r²SCAN+D3(BJ)-ATM predicts that monoclinic Hg3ZnSeS2Te in Cm, no. 8 has an energy of mixing from Hg3ZnS3Te and Hg3ZnSe3Te in the R3m structure of 2.470 meV/atom.

r²SCAN gives Rb2NaNbO4 in I-42m an elastic constant C11 of 35.98 GPa, an elastic constant C12 of 27.89 GPa, an elastic constant C13 of 30.01 GPa, an elastic constant C33 of 86.86 GPa and an elastic constant C44 of -4.12 GPa.

PET-OMAD-S (machine-learned potential) gives trigonal Mg6IrCu2 in P-3m1, no. 164 an energy of formation of -0.05 eV/atom.

HSE predicts that orthorhombic Nb3TiC2N2 in Pmm2, no. 25 has a density of states within about 0.2 eV of the Fermi level of 0.311 states/eV per atom.